DFT results

monoclinic La2Ti2O7, conduction-band electrons; r2SCAN with spin–orbit coupling; thermopower at 900 K for a doping level of 1e+18 cm⁻³: -729 μV K⁻¹; thermopower at 900 K for a doping level of 1e+19 cm⁻³: -531 μV K⁻¹; thermopower at 900 K for a doping level of 1e+20 cm⁻³: -334 μV K⁻¹; thermopower at 900 K for a doping level of 1e+21 cm⁻³: -145 μV K⁻¹
h-BN (P63/mmc), holes; HSE06 with spin–orbit coupling; thermopower at 900 K for a doping level of 1e+18 cm⁻³: 826 μV K⁻¹; thermopower at 900 K for a doping level of 1e+19 cm⁻³: 628 μV K⁻¹; thermopower at 900 K for a doping level of 1e+20 cm⁻³: 429 μV K⁻¹; thermopower at 900 K for a doping level of 1e+21 cm⁻³: 230 μV K⁻¹
SrGe(PO4)2 (C2/c), electrons; HSE06 with spin–orbit coupling; thermopower at 900 K for a doping level of 1e+18 cm⁻³: -605 μV K⁻¹; thermopower at 900 K for a doping level of 1e+19 cm⁻³: -408 μV K⁻¹; thermopower at 900 K for a doping level of 1e+20 cm⁻³: -225 μV K⁻¹; thermopower at 900 K for a doping level of 1e+21 cm⁻³: -110 μV K⁻¹
monoclinic BaW2TeO9 (#4), conduction-band electrons; r2SCAN with spin–orbit coupling; thermopower at 900 K for a doping level of 1e+18 cm⁻³: -804 μV K⁻¹; thermopower at 900 K for a doping level of 1e+19 cm⁻³: -606 μV K⁻¹; thermopower at 900 K for a doping level of 1e+20 cm⁻³: -407 μV K⁻¹; thermopower at 900 K for a doping level of 1e+21 cm⁻³: -205 μV K⁻¹